Simulation summary

Q: What does r2SCAN give for an O atom (bonded to 2 In, 1 Ga and 1 Zn at 1.92 to 2.54 Å) in amorphous In-Ga-Zn-O (In:Ga:Zn = 1:2:1) (defect-free, quenched sample 7) (remark: such values missed their lab check; a learned potential made the glass)?
A: The ¹⁷O quadrupolar coupling constant C_Q is -2.63 MHz and the η_Q is 0.60.

Q: What does r2SCAN give for an O atom (bonded to 2 In, 1 Ga and 1 Zn; 2.55 Å from the defect) at an O vacancy (charge 0; the missing O was bonded to 1 Ga and 3 Zn; nearest metals Ga at 1.6 Å, Zn at 1.7 Å, Zn at 1.9 Å, Zn at 2.4 Å and Zn at 3.4 Å) in amorphous In-Ga-Zn-O (In:Ga:Zn = 2:1:3) (remark: such values missed their lab check; a learned potential made the glass)?
A: The ¹⁷O quadrupolar coupling constant C_Q is 3.32 MHz and the η_Q is 0.64.